Compound	Space group	System	Theory	Remark	Result
TiSi₂O₆ with an amorphous structure	-	one He atom, at one cell's bottleneck, in a ring of 3 Ti, 4 Si and 7 O atoms, centred 2.07 Å from the nearest atom of the undisturbed glass, closest contact He to O 2.25 Å	PBE0-D3(BJ) on r2SCAN+rVV10 geometries	not checked against measurements; a learned potential made the glass	barrier to permeation (highest point of the easiest path through the glass, relative to the free gas) 0.25 eV; barrier to diffusion (highest point of the easiest path through the glass, relative to the lowest site) 0.30 eV
aqueous [TiO(C2H5NO2)2(H2O)3]²⁺	-	distorted octahedral, singlet, ligand bound by 2 carboxyl O, protonated at amine N ×2; ligand, in any protonation state: glycinate	ωB97M-V/SMD//B3LYP-D4 with no outer waters	-	lowest Wiberg bond order from Ti to the ligand's carboxyl O 0.22; highest Wiberg bond order from Ti to the ligand's carboxyl O 0.50; Wiberg bond order from Ti to oxo 2.01; lowest Wiberg bond order from Ti to water 0.34; highest Wiberg bond order from Ti to water 0.43
tantalum nitride	P6̄m2, No. 187	freestanding [0001]-oriented nanowire, 1.34 nm in diameter,, modeled as a periodic Ta₁₉N₁₉ cell of 38 atoms	RPBE on rescaled r2SCAN geometries	a lower magnetic state may have been missed	largest atomic magnetic moment 0.50 μB; lowest atomic magnetic moment (negative if opposed to the largest) -0.42 μB; net sum of the atomic magnetic moments (per 38-atom cell) 0.17 μB
Mo3Si	Pm-3n	free-standing 0.64 nm diameter [110] nanowire, 15 atoms per repeat, as Mo11Si4	r²SCAN	not checked against measurements; magnetic here, unlike the bulk, perhaps spuriously	excess energy over the bulk crystal (0 K, surplus atoms referred to diamond Si) 1.716 eV/atom; excess energy per nominal surface area (0 K, surplus atoms referred to diamond Si) 2.99 J/m²
Ta(110) with 0.8 F per nm² on its terrace	-	etch step *TaF2 + *F → TaF3(g) (the Ta is an adatom, and takes F from the terrace), 1.23 nm² cell	transition-state theory on r2SCAN+rVV10	not checked against measurements; the products lie above the transition state	log10 of the rate constant of crossing the barrier in s⁻¹ (25 °C) -4.2; log10 of the rate constant of crossing the barrier in s⁻¹ (250 °C) 3.2; log10 of the rate constant of crossing the barrier in s⁻¹ (600 °C) 7.1
gallium arsenide	-	As antisite on the Ga site neighboring a Ga vacancy (AsGa–VGa), charge -2, spin 1/2, about Cs symmetry, nucleus: As with 4 As at 2.50 to 2.58 Å, part of the defect, 2.58 Å from the atom with the most spin	r2SCAN on HSE06 geometries	-	quadrupole coupling eQVzz/h of ⁷⁵As -57.1 MHz; net spin on the atom (in its Voronoi cell) 0.070 electrons
non-crystalline In–Ga–Zn oxide with [In]:[Ga]:[Zn] = 4:1:1	-	In atom (bonded to 6 O; 3.84 Å from the defect) at an O vacancy with one H 3.5 Å away (charge -1; as H on metal; the missing O was bonded to 2 In and 1 Ga; the metals nearest to the vacant site are In at 1.7 Å, In at 1.8 Å, In at 2.1 Å, In at 3.0 Å and In at 3.6 Å)	HSE06 on r2SCAN geometries	such values missed their lab check, which had only other elements; a learned potential made the glass; it may ionize in a larger cell; metals trap two of the electrons, and in HSE06 such forms are almost never as stable as charge +1	quadrupole coupling C_Q of ¹¹⁵In -187 MHz
Ru1 Ti1	Pm3̄m, No. 221	O bound to the Ru vacancy, O coordination: 1 Ru + 4 Ti, incl. E_f(V_Ru) vs. elemental Ru, O source: H₂O, H₂ released	PBEsol on rescaled r2SCAN geometries	not checked against measurements	solution energy (without zero-point energy) 1.27 eV; solution energy (with zero-point energy from r2SCAN) 1.06 eV
4H-silicon carbide	-	S substitutional on C neighboring a native C interstitial (S_C–Cᵢ), lowest formation energy configuration for each q	r²SCAN	not checked against measurements	relaxation volume (charge +1, Fermi level at the valence band top) 21.4 Å³; relaxation volume (charge +1, Fermi level at the conduction band bottom) 21.7 Å³; slope of the formation energy with tensile biaxial strain in the (001) plane (charge +1, Fermi level at the valence band top) -745 meV/%; slope of the formation energy with tensile strain under uniaxial stress along [100] (charge +1, Fermi level at the valence band top, minimum over orientations) -402 meV/%; slope of the formation energy with tensile strain under uniaxial stress along [100] (charge +1, Fermi level at the valence band top, maximum over orientations) -139 meV/%
palladium interstitial in amorphous Ru₈₀P₂₀	-	inserted into the largest voids, then relaxed, average over sites	RPBE on r2SCAN geometries	not checked against measurements; a learned potential made the glass; some hops don't start from their lowest state	solution energy at the easiest hop's saddle (against bulk Pd) 1.94 eV
bare rutile SnO2(110)	-	ordered monolayer of the amine C10H6F17N (R-NH2 → RNH2*, R = 1H,1H,2H,2H-perfluorodecyl), 3.11 molecules per nm², 2 per cell	rev-vdW-DF2	this kind of calculation missed its lab check; sensitive to the slab's thickness	monolayer thickness (from the uncoated surface's top atom to the molecules', not counting H) 11.3 Å
aluminum arsenide	-	Ni substitutional on Al (NiAl), charge-neutral, N↑ − N↓ = 3	HSE	-	on-site force constant of Ni (softest direction) 8.2 eV/Å²; on-site force constant of Ni (intermediate direction) 8.2 eV/Å²; on-site force constant of Ni (stiffest direction) 8.5 eV/Å²
Al₂O₃ (amorphous, 7.2 surface OH per nm²)	-	Si atom (in a molecule with no bond to the surface; bonded to 3 H and N) of intact adsorbed SiH3(NiPr2), adsorption density 0.90 nm⁻²	r2SCAN ΔSCF on r2SCAN+rVV10 geometries	its lab check passed, but had no case like this; one small patch, and a learned potential made the glass; the surface is metastable, as it has a lower form	core-level Si 2p3/2 binding energy (from the vacuum level of the adsorbate-free surface, calibrated to one measured line) 106.16 eV
near-interface N_O in an a-Al₂O₃/a-InGaZnO₄ stack	-	d = 0.6 Å from interface 2 into a-InGaZnO₄, first shell 1 Al / 1 Ga / 1 In	HSE	one site in one model; a metastable level; the glass itself may hold the carrier; includes a wider rearrangement of the stack; not converged with the cell's size; an unsure charge correction; its depth differs with its charge; this method missed its lab check	transition level above valence band of amorphous Al2O3 (+4/+3) 2.43 eV; transition level below conduction band of amorphous Al2O3 (+4/+3) 3.01 eV
interstitial O near the interface of amorphous HfO2 on amorphous In2O3	-	6.8 Å into the amorphous In2O3 from interface 1, bonded to 1 In + 2 O at charge +2, bonded to 4 In at charge -2	TASK	one site in one model; a metastable level in HSE06; the glass itself may hold the carrier; the defect moves or rebonds away from this site; the same calculation in HSE06 missed its lab check	transition level above valence band of amorphous In2O3 (+1/0) 0.34 eV
amorphous In-Ga-Zn oxide (In:Ga:Zn = 2:3:1)	-	In atom (bonded to 5 O at 2.07 to 2.34 Å), defect-free, quenched sample 8	r²SCAN	such values missed their lab check, which had only other elements; a learned potential made the glass	quadrupole coupling C_Q of ¹¹⁵In 300 MHz; field-gradient asymmetry η 0.45
bare Si₀.₅Ge₀.₅(100) in the p(2×2) buckled-dimer reconstruction	-	Cl atom (bonded to Si, and to Si of the surface) of intact adsorbed Si2Cl6, adsorption density 0.82 nm⁻²	PBEsol ΔSCF on r2SCAN+rVV10 geometries	not checked against measurements; one random arrangement of the alloy; at best metastable, as a reacted form is lower	core-level Cl 2p3/2 binding-energy shift (relative to Cl bonded to Si in gaseous Si2Cl6) -1.84 eV
gallium nitride	-	Ru substitutional on Ga (RuGa), charge 0, spin 1/2, about Cs symmetry, nucleus: Ga with 4 N at 1.95 to 1.96 Å, 3.24 Å from the atom with the most spin, mean of 2 alike	HSE	the isotropic part lacks core polarization	isotropic ⁶⁹Ga hyperfine coupling a 43.2 MHz; axial ⁶⁹Ga hyperfine coupling b (A∥ = a + 2b) 2.06 MHz
amorphous InGaZnO4 with 6.9 OH per nm²	-	surface O atom (bonded to H and In, and to Al of the adsorbate; 0.7 Å above the adsorbate-free surface's top heavy atom) beside the adsorbed product of the step O-H* + O-AlMeCl* → (O)2AlCl* + CH4 (earlier: AlMe2Cl monomer binds at O-H and loses Me as CH4), coverage 0.86 per nm²	r2SCAN+rVV10	one small patch, and a learned potential made the glass; the surface is metastable, as it has a lower form; the product may have lower forms	bond length O-H 0.96 Å; bond length O-In 2.24 Å; bond length O-Al (to the adsorbate) 1.76 Å
aluminum antimonide	-	Au substitutional on Al (AuAl)	DD-RSH-CAM	spin-orbit coupling matters here, and is left out; may be too deep; less sure for a partly filled d or f shell	transition level above valence band (0/-1) 0.49 eV; transition level below conduction band (0/-1) 1.30 eV; transition level above valence band (-1/-2) 0.86 eV; transition level below conduction band (-1/-2) 0.93 eV
Al1 N1 Ti2	P6₃/mmc, No. 194	Os interstitial (Osᵢ)	r²SCAN	not checked against measurements	solution energy (against bulk Os) 1.81 eV
amorphous In-Zn-O with In:Zn = 1:5	-	Zn atom (bonded to 3 O at 1.86 to 1.88 Å), quenched sample no. 6, free of defects	HSE06 on r2SCAN geometries	such values missed their lab check; a learned potential made the glass	quadrupole coupling C_Q of ⁶⁷Zn 56.3 MHz
titanium trialuminide	I4/mmm, No. 139	D0₂₂, (001)[110] shear, other stress components relaxed	r²SCAN	this method missed its lab check; in r2SCAN an instability sets in before the peak	ideal shear strength (first peak of the true stress) 16.9 GPa; ratio of the ideal strength to the shear modulus 0.161
free-standing (110)-cut membrane of rutile-structured GeO₂ (P42/mnm) comprising 6 cationic layers	-	2×1, no adsorbates, 2 Al_Ge + 1 V_O / 36 Å², dopants in the outermost cation layer	LDA on r2SCAN+rVV10 geometries	the same calculation in r2SCAN+rVV10 missed its lab check	segregation energy from the film's middle (negative if favorable) -0.492 eV per Al